Calculated properties

According to r²SCAN+rVV10, the reaction HCl(g) → Cl(surface) + 1/2 H2(g) on initially bare Ge(100), with buckled dimers (p(2×2)), after adsorbing 12.5 Cl per nm² (1.28 nm² cell) (remark: this method missed its lab check on metals; a rebuilt layer, which a real surface needn't reach) has an average ΔE of reaction over the coverage range from zero to the present coverage of -0.84 eV.